r²SCAN run on amorphous In-Ga-Zn oxide (In:Ga:Zn = 5:1:3), O atom (bonded to 2 In and 1 Ga; 3.85 Å from the defect) at interstitial H (charge -1; as a hydroxyl; nearest metals Zn at 2.4 Å, Ga at 2.5 Å, In at 2.6 Å, In at 2.7 Å and In at 2.8 Å) (remark: such values missed their lab check; a learned potential made the glass; metals trap two of the electrons, and in HSE06 such forms are almost never as stable as charge +1) finished: ¹⁷O C_Q = 4.42 MHz, quadrupolar asymmetry parameter η_Q = 0.81
HSE06 on r2SCAN geometries run on melt-quenched amorphous InGaZnO4 (quench rate 3 K/ps), O atom (bonded to 2 Ga and 2 Zn at 1.87 to 2.11 Å), defect-free, melt-quenched sample 1 (remark: such values missed their lab check; a learned potential made the glass) finished: ¹⁷O C_Q = 4.97 MHz
r²SCAN run on a-InGaZnO (In:Ga:Zn = 10:1:1), O atom (bonded to 2 In and 1 Zn; 3.22 Å from the defect) at an O vacancy holding one H (charge +1; as H on metal; the missing O was bonded to 3 In; nearest metals In at 1.8 Å, In at 2.2 Å, In at 2.3 Å, In at 3.2 Å and In at 3.6 Å) (remark: such values missed their lab check; a learned potential made the glass) finished: ¹⁷O C_Q = 4.23 MHz, quadrupolar asymmetry parameter η_Q = 0.73
r²SCAN run on a-Ga-Zn-O (cation ratio Ga:Zn = 1:1), O atom (neighbours Ga at 1.86 Å (which has 5 O), Zn at 1.93 Å (4 O), Zn at 1.95 Å (5 O); 3.22 Å from the defect) at an O vacancy (charge +2; the missing O was bonded to 1 Ga and 3 Zn; nearest metals Ga at 2.5 Å, Zn at 2.6 Å, Zn at 2.7 Å, Zn at 2.8 Å and Ga at 3.6 Å) (remark: such values missed their lab check; a learned potential made the glass; includes a lasting rearrangement of the glass) finished: ¹⁷O C_Q = -2.81 MHz, quadrupolar asymmetry parameter η_Q = 0.41
HSE06 on r2SCAN geometries run on a-InGaZnO (In:Ga:Zn = 3:1:2), O atom (bonded to 3 In and 1 Zn; 3.62 Å from the defect) at an O vacancy (charge 0; the missing O was bonded to 2 In and 1 Ga; nearest metals Ga at 1.5 Å, In at 1.8 Å, In at 2.5 Å, Ga at 3.4 Å and Zn at 3.5 Å) (remark: such values missed their lab check; a learned potential made the glass) finished: ¹⁷O C_Q = -2.04 MHz
LAK on r2SCAN geometries run on amorphous In-Ga-Zn oxide (In:Ga:Zn = 1:3:2), O atom (neighbours Zn at 1.90 Å (which has 3 O), Ga at 2.02 Å (5 O), Ga at 2.13 Å (5 O), In at 2.19 Å (6 O); 3.63 Å from the defect) at interstitial H (charge -1; as H on metal; nearest metals Ga at 1.6 Å, Ga at 2.4 Å, Zn at 2.4 Å, Ga at 2.8 Å and Zn at 2.9 Å) (remark: such values missed their lab check; a learned potential made the glass; usually not the lowest form at this charge; includes a lasting rearrangement of the glass; the sign means little, as η is near 1) finished: ¹⁷O C_Q = -1.78 MHz, quadrupolar asymmetry parameter η_Q = 0.92
LAK on r2SCAN geometries run on a-InGaZnO (In:Ga:Zn = 1:3:6), O atom (bonded to 1 Ga and 2 Zn at 1.86 to 1.99 Å), defect-free, melt-quenched sample 2 (remark: such values missed their lab check; a learned potential made the glass) finished: ¹⁷O C_Q = 4.06 MHz